DFT results

r²SCAN+rVV10 gives Cs<sub>2</sub>LiNbTe<sub>4</sub> (Fddd) a computed Kane energy at the minimum direct band gap of 0.16 eV.
r²SCAN+rVV10 predicts that Gd2Os (Pnma) (remark: the magnetic order is undecided) has a site magnetic moment (max.) of 7.13 Bohr magnetons, a μ_0M_s of 2.37 T, an absolute DOS spin polarization at E<sub>F</sub> of 33 % and a magnetic energy difference ΔE = E<sub>other</sub> − E<sub>FM</sub> (lowest-energy other order) of 4 meV per magnetic atom.
r²SCAN+U gives NiSO<sub>4</sub> (Pnma) (temperature: 300) a four-phonon contribution to the total scattering rate of heat-carrying phonons at 300 K (BTE, r2SCAN+U) of 12.5 % and a thermal-conductivity-weighted median phonon mean free path Λ<sub>50</sub> at 300 K (Boltzmann transport, r2SCAN with Hubbard U) of 15.5 nm.
HSE06 gives Li<sub>2</sub>ZnGeO<sub>4</sub> (Pc) a computed direct gap E<sub>g</sub>^dir of 5.09 eV and a computed fundamental gap including spin–orbit effects of 5.09 eV.
AMSET without the carriers' screening of phonons (r²SCAN's bands fitted to HSE06's, with spin-orbit coupling) predicts that Lu<sub>3</sub>Au<sub>3</sub>Sb<sub>4</sub> (I-43d) has a Fröhlich scattering fraction for electrons in the impurity-free crystal at 600 K of 91 %, an AMSET peak σS² along the most favourable axis divided by σS² along the least favourable axis at equal n-type doping and 600 K of 1.0, a maximum n-type power factor along the best axis at 600 K (AMSET) of 73.7 μW/(cm K²), an electrical conductivity σ calculated with AMSET for 10¹⁹ cm⁻³ electron doping at 600 K of 219 S/cm and an AMSET carrier mobility at an n-type doping level of 10¹⁹ cm⁻³ and T = 600 K of 136 cm²/Vs.
PBE0 gives Mg<sub>2</sub>TaN<sub>3</sub> (Cmc2<sub>1</sub>) a computed band-gap energy of 4.97 eV.
r²SCAN with the gap of HSE06, with independent particles gives La<sub>2</sub>ZrO<sub>5</sub> (Pnma) a n<sub>max</sub> at 532 nm of 2.00.
phonons at Γ and the response to a field (r²SCAN+rVV10) predicts that GaAl<sub>4</sub>Sb<sub>5</sub> (I-4) (temperature: 900, bands: hse06, carriers: holes, doping: 19) has a DC dielectric constant specified in the AMSET settings of 12.2 and a polar phonon effective energy ħω_eff of 36 meV.
r²SCAN+rVV10 gives the (310) surface of MgZn2Se3 (Cmc21) a specific surface energy of 0.52 J/m^2.
HSE06 gives Y<sub>2</sub>O<sub>2</sub>Te (I4/mmm) (wavelength: 589) a 589 nm refractive index calculated with the HSE06 hybrid functional of 2.61 and a Δn at 589 nm (HSE06 bands) of 0.359.
r2SCAN gives the ScHf<sub>3</sub>N (10-14) surface (P3m1) a specific surface energy of 1.93 J/m^2.
r²SCAN+U predicts that Cr2SnSeO8 (Cmmm) has a thermal-conductivity-weighted median phonon mean free path Λ<sub>50</sub> at 300 K (Boltzmann transport, r2SCAN with Hubbard U) of 80.2 nm and a four-phonon contribution to the total scattering rate of heat-carrying phonons at 300 K (BTE, r2SCAN+U) of 5.0 %.
r2SCAN gives MnIr<sub>6</sub>Ga<sub>5</sub> (Immm) (remark: the magnetic order is undecided) a net magnetization of 0.00 μ_B/atom.
r²SCAN+rVV10 predicts that AgGeSiP<sub>3</sub> (Cm) has a rigidity modulus of 41 GPa and a Young's modulus of 107 GPa.
r2SCAN predicts that the VFe<sub>4</sub>Co (01-11) surface (P3m1) has a specific surface energy of 2.78 J/m^2.
strained cells' levels (r²SCAN, without spin-orbit coupling) gives CuInSiS4 (I-4) a hole deformation potential Ξ<sub>h</sub> of 0.8 eV.
r2SCAN gives BiGaTeO<sub>6</sub> (P-31c) a density ρ of 7.21 g/cc, an E<sub>compound</sub> − E<sub>competing</sub> phases of -19 meV per atom and a cohesive energy of the solid of 4.20 eV/atom.
r2SCAN predicts that Sc<sub>2</sub>Te (Pnma) has a rigidity modulus of 42 GPa and a Young's modulus of 106 GPa.
Boltzmann equation in r²SCAN gives Ga<sub>2</sub>Al<sub>4</sub>O<sub>9</sub> (P-3c1) a r2SCAN BTE coherent share of κ<sub>lat</sub> at 300 K of 5.17 %, a ratio of largest to smallest principal lattice thermal conductivity at 300 K from the phonon Boltzmann equation at the r²SCAN level of 1.21, a 300 K lattice thermal conductivity (LTC) in the lowest-κ direction from r2SCAN Boltzmann transport calculations of 14.56 W/(m·K), an average relative linewidth ⟨Γ/ω⟩ at 300 K from the r2SCAN phonon Boltzmann equation of 1.11 %, a Tr(κ<sub>L</sub>)/3 at 300 K from DFT (r2SCAN) and the Boltzmann transport equation of 15.59 W/(m·K) and a direction-averaged κ<sub>L</sub> (r2SCAN, 300 K, 20 nm grains) of 4.74 W/(m·K).
DD-r²SCANH with spin-orbit coupling gives Hf3SiO8 (P-43m) a computed band-gap energy of 6.93 eV.
r²SCAN+rVV10 gives Mg<sub>2</sub>SnSiAs<sub>4</sub> (I-4) a lattice thermal conductivity along the most conductive direction at 300 K (BTE, r2SCAN) of 13.38 W/(m·K) and a κ<sub>L</sub> enhancement of the isotopically pure crystal over natural abundance at 300 K in r2SCAN with van der Waals interactions of 1.96 %.
r2SCAN gives Ca2Al2O5 (Ima2) a lattice thermal conductivity along the a axis at 300 K from the Boltzmann transport equation with r2SCAN of 4.70 W/(m·K), a b-axis lattice thermal conductivity at 300 K from the Boltzmann transport equation with r2SCAN of 5.43 W/(m·K), a lattice contribution to the c-axis thermal conductivity at 300 K from Boltzmann transport theory at the r2SCAN level of 6.24 W/(m·K), a phonon mean free path at which the normalized cumulative κ<sub>L</sub> reaches 0.5 (BTE with r2SCAN, T = 300 K) of 33.1 nm, an average LTC at 300 K excluding isotope scattering, from r2SCAN Boltzmann transport calculations of 5.47 W/(m·K) and a four-phonon contribution to the total scattering rate of heat-carrying phonons at 300 K (BTE, r2SCAN) of 10.2 %.
r2SCAN predicts that Sr<sub>2</sub>FeN<sub>2</sub> (P-1) has a density ρ of 4.65 g/cc, an E<sub>compound</sub> − E<sub>competing</sub> phases of 12 meV per atom and a cohesive energy of the solid of 4.31 eV/atom.
AMSET without the carriers' screening of phonons (r²SCAN's bands fitted to HSE06's, with spin-orbit coupling) gives rocksalt YN an electron mobility at 600 K (AMSET) of 73 cm²/Vs, a maximum n-type power factor at 600 K (AMSET) of 14.6 μW/(cm K²), a S (AMSET, n<sub>e</sub> = 10¹⁹ cm⁻³, T = 600 K) of -286 μV K⁻¹, a maximum figure of merit zT under electron doping at 600 K using an assumed lattice thermal conductivity of 0.55, an AMSET electron mobility along the second-best axis at 600 K of 73 cm²/Vs and a polar optical phonon scattering rate of electrons in the pure crystal at 600 K of 92.4 per ps.
r2SCAN predicts that CaGa<sub>2</sub>O<sub>4</sub> (P2<sub>1</sub>/c) has a formation energy of -2.46 eV/atom.
r²SCAN+rVV10 gives AgZn<sub>2</sub>InTe<sub>4</sub> (I-4) (temperature: 300) a lattice thermal conductivity along the most conductive direction at 300 K (BTE, r2SCAN) of 3.74 W/(m·K), an average LTC at 300 K excluding isotope scattering, from r2SCAN Boltzmann transport calculations of 3.72 W/(m·K), a four-phonon contribution to the total scattering rate of heat-carrying phonons at 300 K (BTE, r2SCAN) of 24.0 %, a phonon mean free path at which the normalized cumulative κ<sub>L</sub> reaches 0.5 (BTE with r2SCAN, T = 300 K) of 136.2 nm, a lattice thermal conductivity along the a axis at 300 K from the Boltzmann transport equation with r2SCAN of 3.74 W/(m·K) and a b-axis lattice thermal conductivity at 300 K from the Boltzmann transport equation with r2SCAN of 3.74 W/(m·K).
r²SCAN+U+rVV10 gives the TiNb<sub>3</sub>O<sub>6</sub> (10-11) surface (R-3) a VBM depth below vacuum of 4.63 eV.
Boltzmann equation in r²SCAN, with O's mass set to 64 gives MgSn<sub>2</sub>O<sub>3</sub> (Pnma) (temperature: 300, mass of: O, mass: 64.0) an off-diagonal share of the phonon thermal conductivity at 300 K from r2SCAN Boltzmann transport with one atomic species assigned a different mass of 11.30 %, a four-phonon contribution to the total scattering rate of heat-carrying phonons at 300 K with one element's mass modified (BTE, r2SCAN) of 10.1 %, a phonon MFP at 50% κ<sub>L</sub> accumulation at 300 K from the r2SCAN BTE with the atomic mass of one element modified of 21.6 nm, a r2SCAN phonon thermal conductivity in the a direction at 300 K from Boltzmann transport theory with one element's mass artificially altered of 2.06 W/(m·K), a b-axis lattice thermal conductivity at 300 K (BTE, r2SCAN) with the atomic mass of one element changed of 4.20 W/(m·K) and a κ<sub>ph</sub> ∥ c (300 K, phonon BTE, DFT-r2SCAN, modified mass for one element) of 2.25 W/(m·K).
AMSET without the carriers' screening of phonons (r²SCAN's bands fitted to HSE06's, with spin-orbit coupling) gives chalcopyrite CuAlTe<sub>2</sub> a S (AMSET, n<sub>e</sub> = 10¹⁹ cm⁻³, T = 900 K) of -486 μV K⁻¹ and a polar optical phonon scattering rate of electrons in the pure crystal at 900 K of 67.7 per ps.
r²SCANh predicts that LiNb<sub>7</sub>O<sub>12</sub> (P2<sub>1</sub>/c) has a net magnetization of 0.00 μ_B/atom.
r2SCAN gives Cu<sub>2</sub>ZnIn<sub>2</sub>S<sub>5</sub> (C222<sub>1</sub>) a formation energy of -0.71 eV/atom.
r2SCAN gives Ca2LaAgF8 (I4/mmm) a lattice thermal conductivity along the most conductive direction at 300 K (BTE, r2SCAN) of 2.88 W/(m·K).